First-principles data

alabandite (MnS) / r2SCAN, quasi-harmonic to first order / mean linear thermal expansion coefficient at 300 K from r2SCAN 14.6 ppm/°C / average linear thermal expansion coefficient from 300 to 1000 K calculated with r2SCAN 15.3 ppm/°C / r2SCAN Grüneisen parameter γ at 300 K 1.61 / thermal pressure coefficient αK_T at 300 K calculated with r²SCAN 3.59 MPa/K
TaW₂Pd [#129] / r2SCAN, quasi-harmonic to first order / mean linear thermal expansion coefficient at 300 K from r2SCAN 5.7 ppm/°C / average linear thermal expansion coefficient from 300 to 1000 K calculated with r2SCAN 5.9 ppm/°C / r2SCAN Grüneisen parameter γ at 300 K 1.79 / thermal pressure coefficient αK_T at 300 K calculated with r²SCAN 4.43 MPa/K / r2SCAN a-axis CTE at 300 K 4.3 ppm/°C / linear thermal expansion coefficient along the b axis at 300 K (r2SCAN) 4.3 ppm/°C
Li4WO5 [P-1] / r2SCAN, quasi-harmonic to first order / mean linear thermal expansion coefficient at 300 K from r2SCAN 25.8 ppm/°C / r2SCAN Grüneisen parameter γ at 300 K 1.86 / thermal pressure coefficient αK_T at 300 K calculated with r²SCAN 6.40 MPa/K
Ti2GeSi3 [Pmma] / r2SCAN, quasi-harmonic to first order / mean linear thermal expansion coefficient at 300 K from r2SCAN 10.0 ppm/°C / average linear thermal expansion coefficient from 300 to 1000 K calculated with r2SCAN 11.0 ppm/°C / r2SCAN Grüneisen parameter γ at 300 K 1.48 / thermal pressure coefficient αK_T at 300 K calculated with r²SCAN 3.63 MPa/K
TaNb₂AuC₂S [#160] / r2SCAN, quasi-harmonic to first order / mean linear thermal expansion coefficient at 300 K from r2SCAN 7.8 ppm/°C / average linear thermal expansion coefficient from 300 to 1000 K calculated with r2SCAN 8.8 ppm/°C / r2SCAN Grüneisen parameter γ at 300 K 1.87 / thermal pressure coefficient αK_T at 300 K calculated with r²SCAN 4.46 MPa/K / r2SCAN a-axis CTE at 300 K 8.7 ppm/°C / linear thermal expansion coefficient along the b axis at 300 K (r2SCAN) 8.7 ppm/°C
Nb₃N₅ [#63] / r2SCAN, quasi-harmonic to first order / mean linear thermal expansion coefficient at 300 K from r2SCAN 5.3 ppm/°C / average linear thermal expansion coefficient from 300 to 1000 K calculated with r2SCAN 6.4 ppm/°C / r2SCAN Grüneisen parameter γ at 300 K 1.54 / thermal pressure coefficient αK_T at 300 K calculated with r²SCAN 3.61 MPa/K
Li2MgCl4 [Fd-3m] / r2SCAN+rVV10, quasi-harmonic to first order / mean linear thermal expansion coefficient at 300 K from r2SCAN 27.8 ppm/°C / r2SCAN Grüneisen parameter γ at 300 K 1.51 / thermal pressure coefficient αK_T at 300 K calculated with r²SCAN 2.82 MPa/K
NbCuSi [#129] / r2SCAN, quasi-harmonic to first order / mean linear thermal expansion coefficient at 300 K from r2SCAN 8.2 ppm/°C / average linear thermal expansion coefficient from 300 to 1000 K calculated with r2SCAN 8.9 ppm/°C / r2SCAN Grüneisen parameter γ at 300 K 1.78 / thermal pressure coefficient αK_T at 300 K calculated with r²SCAN 4.67 MPa/K / r2SCAN a-axis CTE at 300 K 7.4 ppm/°C / linear thermal expansion coefficient along the b axis at 300 K (r2SCAN) 7.4 ppm/°C